Calculations on Ba$_{3}$SrIr$_{2}$O$_{8}$ in Amm2 with DFT-r2SCAN (remark: doubtful: the cell and its end members may not have kept one structure) yield a mixing enthalpy with respect to I4/mmm Ba$_{2}$IrO$_{4}$ and I4/mmm Sr$_{2}$IrO$_{4}$ of 6.055 meV/atom.